crystal; symmetry; system; functional; remark; result
Ga-Zn-O in the amorphous phase (Ga:Zn at. ratio 1:1); -; "Zn atom (neighbours O at 1.93, 1.98, 2.23 and 2.36 Å; H at 1.69 Å; nearest metal Zn at 2.74 Å; 1.69 Å from the defect) at interstitial H (charge -1; as H on metal; nearest metals Zn at 1.7 Å, Zn at 1.7 Å, Zn at 2.8 Å, Zn at 3.1 Å and Ga at 3.2 Å)"; HSE06 on r2SCAN geometries; "such values missed their lab check; a learned potential made the glass; usually not the lowest form at this charge"; "QCC C_Q for Zn-67 23.4 MHz; quadrupolar asymmetry 0.60"
an O vacancy in amorphous In-Hf-Zn oxide (In:Hf:Zn = 3:1:2); -; mean over 3 sites with 4 In around the O site; HSE06; "a learned potential made the glass; probably too shallow; leaves out levels buried in the valence band; some of its traps are shallow in r2SCAN, and may ionise in a larger cell"; filled Kohn-Sham defect level relative to the conduction band minimum, charge 0 -1.53 eV
a 6-layer stack of BN in Ab Ca Ab Bc Ca Ab stacking; -; sites lettered from the bottom, anions in capitals; LDA; not checked against measurements; "interlayer spacing between layers 1 and 2 from the bottom (nearest atomic planes) 3.224 Å; interlayer spacing between layers 2 and 3 from the bottom (nearest atomic planes) 3.229 Å; interlayer spacing between layers 3 and 4 from the bottom (nearest atomic planes) 3.233 Å; interlayer spacing between layers 4 and 5 from the bottom (nearest atomic planes) 3.233 Å; interlayer spacing between layers 5 and 6 from the bottom (nearest atomic planes) 3.228 Å"
third transition state in the aqueous cleavage of the Si-N bond of SiCl(OH)2-NHSiH3 (a cluster model of nitride with leftover Cl) by HO2⁻ (keeping its O-O bond); -; "3 further explicit waters, etchant at 1 mol/L, associative path; at this point: H transfer"; B3LYP-D4/C-PCM; -; "Si(central)–N(leaving) bond length 2.014 Å; absolute value of the imaginary frequency 489 1/cm"
TiO2:P (rutile, 4 P_Ti and 1 V_Ti in 16 formula units); -; lowest arrangement found, stress-free, space group P1, the ideal rutile cell's axes a ≤ b; PBEsol; "not checked against measurements; the rutile cell can't hold a distortion that may lower it; undoped rutile TiO2 comes out much too soft; includes local shifts around the defects"; "mean Ti polar displacement ⟨ua⟩ 0.041 Å; b component of the average Ti polar displacement 0.012 Å; average polar displacement of Ti along c 0.042 Å"
bare p(2×2) buckled-dimer (100) surface of silicon modified by adding 13.5 hydrogen atoms per square nanometer; -; recoil ejection of H from the surface, kick along the outward normal to the H atom, which has 1 H-Si bond to the surface and is outermost, 1.18 nm² cell at 0 K, one trajectory after a recoil of 4.337 eV; r2SCAN molecular dynamics; -; "local moment μ_H (within atomic spheres, t = 1.93 fs) 0.00 Bohr magnetons; local moment μ_H (within atomic spheres, t = 4.19 fs) 0.00 Bohr magnetons; local moment μ_H (within atomic spheres, t = 7.17 fs) 0.26 Bohr magnetons; local moment μ_H (within atomic spheres, t = 11.07 fs) 0.33 Bohr magnetons; local moment μ_H (within atomic spheres, t = 17.61 fs) 0.36 Bohr magnetons"
regular Si–Si bond with a single additional Cl atom, near the SiO2/Si-strained Si0.75Ge0.25(001) interface; -; 1.6 Å into the Si0.75Ge0.25 from interface 1; HSE06; "one site in one model; shallow levels aren't counted; the passivant doesn't stay bonded at the defect; the defect moves or rebonds away from this site; its depth differs with its charge"; "stable charge state at the VBM of Si0.75Ge0.25 1 e; q(EF = E_CBM), Si0.75Ge0.25 -1 e"
aqueous cleavage of the Si-O bond of SiF-O at a corner of the prism Si6O9, on the edge between its two triangles, whose other corners bear H (a cluster model of SiO2) by water (helped by H3PO4); -; 3 further explicit waters, etchant at 1 mol/L, associative path; LC-ωPBE-D3(BJ)/SMD//B3LYP-D4; this method missed its lab check; free energy of the product complex with respect to the isolated reactants at 25 °C 18.3 kJ/mol
cubic Al; Fm-3m, cubic; Cu_Al–Ti_Al defect pair, 108-site supercell, 4.03 Å apart, on lattice sites 3.99 Å apart, sharing 4 host neighbours; PBEsol on rescaled r2SCAN geometries; "the same calculation in r2SCAN missed its lab check on indium's pairs in Cu and Ag; may not be converged with the k-mesh"; binding energy (positive for attraction) 0.014 eV
Ga+Lu co-substituted rocksalt AlN (cation-site fractions: 4.17% Ga, 4.17% Lu); -; stress-free, one quasi-random Al44Ga2Lu2N48 cell; HSE06 on r2SCAN+rVV10 geometries; not checked against measurements; "VBO vs. wurtzite phase, anion-site alignment 0.91 eV; CBM offset from the wurtzite phase with alignment at the anions 0.83 eV"
initially bare CoSi2(111), ending in a Si-Co-Si trilayer, after adsorbing 8.2 S per nm²; -; removal of one surface atom as SiS(g), 1.10 nm² cell; RPBE//r2SCAN+rVV10; "not checked against measurements; a rebuilt layer, which a real surface needn't reach; an upper bound"; energy of removal at the most favourable site found, using surface ligands where any are needed 2.57 eV
amorphous In-Zn oxide (In:Zn = 5:1); -; "O atom (bonded to 3 In and 1 Zn; 3.44 Å from the defect) at an O vacancy holding two H (charge 0; as two H on metals; the missing O was bonded to 3 In; nearest metals In at 2.0 Å, In at 2.3 Å, In at 2.5 Å, Zn at 2.9 Å and In at 3.4 Å)"; LAK on r2SCAN geometries; "such values missed their lab check; a learned potential made the glass"; ¹⁷O quadrupolar coupling constant C_Q 2.41 MHz
Ga2O3 (amorphous); -; O atom (neighbours Ga at 1.84 Å (which has 5 O), Ga at 1.93 Å (5 O), Ga at 1.94 Å (5 O)), defect-free, quenched sample 5; LAK ΔSCF on r2SCAN geometries; "not checked against measurements; a learned potential made the glass"; oxygen 1s core-level binding energy minus its mean value in the film without defects -0.68 eV
diffusion of the pair of substitutional S and a vacancy on Rh sites along the Σ5 (310)[001] symmetric tilt grain boundary in CsCl-type RhAl; -; -; r2SCAN; not checked against measurements; point-defect segregation energy from bulk RhAl (negative if exothermic) -2.56 eV
the intermediate in the aqueous cleavage of the Si-O bond of Si(OH)3-OH by water (helped by NH4⁺); -; "3 further explicit waters, etchant at 1 mol/L, associative path; at this point: adduct"; B3LYP-D4/C-PCM; -; Si(central)–O(leaving) bond length 1.822 Å
hydrogen interstitial in low-density a-InGaZnO4 with a density of 4.75 g cm⁻³; -; 168-atom sample no. 8; HISS + transition-state theory with r2SCAN prefactors; "a learned potential made the glass; the activation energy is too high, to judge by measurements"; base-10 logarithm of the diffusivity prefactor D0 in cm²/s in the +1 charge state, 100–400 °C -1.7